First-principles data

| compound | space group | system | functional | remark | result |
|---|---|---|---|---|---|
| NiAl | Pm-3m | step along [1-10] on the (110) surface, unreconstructed, one layer high, from the vicinal (3 3 -1) surface with terraces 8.6 Å wide, second lowest-energy edge termination in PBEsol at midway chemical potentials, whose least coordinated atom is Ni with 7 neighbours, with 0.5 fewer Al atoms per period than the crystal and its terraces would have, for the Al atom with 10 neighbours within 2.98 Å | DFT (PBEsol) | - | z − z_bulk (z along the outward normal of the vicinal surface) 0.09 angstrom; mean bond-length relaxation (d − d_bulk)/d_bulk 0.5 % |
| clean Ru(0001) | - | ordered monolayer of the phosphonic acid C8H19O3P (R-PO(OH)2 → RPO3H* + ½ H2, R = octyl) | optB88-vdW on rev-vdW-DF2 geometries | this kind of calculation missed its lab check | surface coverage that minimizes the energy per molecule (out of 3.17, 3.97 and 4.54) 4.54 molecules/nm² |